1. O vacancy with added F near the interface of SiO2 on the polar faces of 4H-SiC (model 3), 0.8 Å into the amorphous SiO2 from interface 1, the Si face (0001) of 4H-SiC against SiO2: DFT-r2SCAN (remark: one site in one model; the passivant doesn't stay bonded at the defect; its depth differs with its charge; the same calculation in HSE06 missed its lab check) (+1/0) charge transition level above the VBM of 4H-SiC 0.94 eV